Calculated properties

r2SCAN gives a (001)-oriented surface of LaMg2Ge2 (lanthanum magnesium germanide) (P4/mmm) a γ_surf of 1.06 J m-2.